DFT results

Compound & Symmetry & System & Method & Remark & Result \\
\hline
carbon-depositing step CHC* → CH* + C* on mixed nitrogen/titanium-terminated TiN(100) & - & - & harmonic transition-state theory on RPBE//rev-vdW-DF2 & - & 200 °C forward rate constant, log10(k/s⁻¹) -14.9; 300 °C forward rate constant, log10(k/s⁻¹) -10.3; 400 °C forward rate constant, log10(k/s⁻¹) -7.1; log10 kb (s⁻¹ per site, unit coverages) at 300 °C 9.3 \\
gas-phase reaction BH2(NMe2) → BH(NMe2) + H & - & - & a collision-limit estimate on ωB97M(2)//PBE0-D3(BJ) & not checked against measurements & log10 of an upper bound on the high-pressure rate constant in s⁻¹ at 200 °C -32.1; log10 of an upper bound on the high-pressure rate constant in s⁻¹ at 300 °C -23.5; log10 of an upper bound on the high-pressure rate constant in s⁻¹ at 400 °C -17.4 \\
gaseous GaMe2(NCO) & - & name: (isocyanato)dimethylgallium & B2GP-PLYP-D3(BJ)//ωB97X-D3(BJ) & not checked against measurements & first vertical ionization energy 10.04 eV; IP_ad 9.34 eV; adiabatic EA 0.51 eV; VDE (anion) 1.53 eV \\
single Sb atom on freestanding 1H-NbS2 monolayer with an S divacancy formed by removing the top and bottom S atoms of one column & - & adsorption configuration, supercell of 46 atoms excluding the adatom & rev-vdW-DF2 & - & work function on the adatom side of the sheet 5.98 eV \\
reaction MoH2Cp2(g) + 2/3 Si3H8(g) → MoSi2(s) + CpH(g) + 5/2 C2H2(g) + 19/6 H2(g) & - & - & ωB97M(2) with measured sublimation enthalpies and rev-vdW-DF2's formation energy of the solid & the same calculation in ωB97M-V missed its lab check & reaction enthalpy ΔH at T = 298 K 2.93 eV \\
interstitial Ni impurity in carbon-doped silicon oxide (SiCOH) with 2 CH3 per 3 Si & - & defect charge +1, EF at mid-gap, mean over cells (lowest-energy site in each) & r²SCAN & not checked against measurements; the glass is a bond-switching model & incorporation energy with respect to bulk Ni 2.62 eV; solution energy referenced to the isolated Ni atom -1.97 eV \\
CH3C(CH3)NH* → CH3C(CH3)N* + H* on the Si-terminated Mo3Si(110) surface & - & - & harmonic transition-state theory on optB88-vdW//rev-vdW-DF2 & the same calculation in rev-vdW-DF2 missed its lab check on barriers & 200 °C forward rate constant, log10(k/s⁻¹) 3.9; 300 °C forward rate constant, log10(k/s⁻¹) 5.8; 400 °C forward rate constant, log10(k/s⁻¹) 7.2; log10 kb (s⁻¹ per site, unit coverages) at 300 °C 3.4; log10 γ at 300 °C, γ = reaction probability per gas-surface collision -1.3 \\
reduced-density amorphous InGaZnO4 (ρ = 4.75 g cm⁻³) & - & In atom (bonded to 5 O; 2.58 Å from the defect) at interstitial H (charge +1; as a hydroxyl; nearest metals In at 2.6 Å, In at 2.6 Å, Zn at 2.8 Å, In at 2.8 Å and Zn at 3.0 Å) & r²SCAN & not checked against measurements; a learned potential made the glass; without the cell's charged background, about 0.2 eV higher per unit of positive charge; with the core hole its sign may differ & initial-state In 1s core-level shift (CLS) from the mean In binding energy in the defect-free film -0.12 eV; initial-state In 1s core-level shift (CLS) from the same atom's binding energy in the pristine structure -0.14 eV \\
second intermediate in the aqueous cleavage of the Ge-O bond of Ge(OH)3-OSiH3 (a cluster model of SiGe's oxide) by NH3 & - & 3 further explicit waters, etchant at 1 mol/L, associative path; at this point: adduct & B3LYP-D4/C-PCM & - & Ge–O distance to the leaving group 1.859 Å; d(Ge–N) of the new bond 2.058 Å; new bond–leaving group bond angle 88 degrees \\
5-cation-layer rutile (P42/mnm) SnO2(110) slab in vacuum & - & unpassivated & one-shot HSE06 on r2SCAN+rVV10 orbitals and geometries & this method missed its lab check; the k-mesh can miss a band edge & E_vac − E_VBM(bulk) averaged over both surfaces 9.07 eV \\
titanium monocarbide (TiC) & Fm-3m, No. 225 & randomly distributed N_C substitutional defects, concentration 24% on the carbon sublattice, 12.0 per 100 sites overall & r2SCAN on PBEsol geometries & - & N(EF) 0.20 states/(eV atom) \\
an isolated pair of neutral Se and Ta atoms & - & lowest electronic state found, head-on collision, by centre-of-mass energy & scalar-relativistic Hartree-Fock & not checked against measurements & minimum internuclear distance at a collision energy of 1000 eV 0.672 Å; minimum internuclear distance at a collision energy of 3000 eV 0.4967 Å \\